RPBE//r2SCAN+rVV10 gives the etch step (*O)2SiF2 + HF(g) + NH3(g) → (*O)SiF3 + *OH + NH3(g) (HF breaking the Si-O back bond, with NH3 as the proton's relay; once the site has reacted with 1 HF) on α-cristobalite SiO₂(101) surface with 4.9 NH₂ groups per nm² (1.63 nm² cell) (remark: not checked against measurements; the surface is metastable, as it has a lower form) a combined adsorption energy E_ads of both molecules in the pre-reaction complex (negative if favourable) of -0.48 eV and an energy of reaction for the most favourable site examined, with reactants and products at infinite separation of -0.27 eV.